First-principles data

At the TASK level, an O vacancy near the interface between monoclinic HfO2(001) and amorphous SiO2, HfO2 on top (z = 3.4 Å into a-SiO2 (z = 0 at interface 1), bonding neighbors: 2 Si) (remark: one site in one model; a metastable level in HSE06; the same calculation in HSE06 missed its lab check) shows a (+2/+1) charge transition level above the VBM of monoclinic HfO2 of 2.10 eV and a (+1/0) charge transition level above the VBM of monoclinic HfO2 of 1.04 eV.